Simulation summary

CoFe4Nd(11-21) slab [P-6m2] by r²SCAN => surface energy 1.86 J m-2
Pb2Pd2K(001) slab [I4/mmm] by r²SCAN => surface energy 0.36 J m-2
La2InTe [Fm-3m], (331) surface by r²SCAN => surface energy 0.47 J m-2
NbTa3B(170) slab [Cmcm] by r2SCAN+rVV10 => surface energy 3.24 J m-2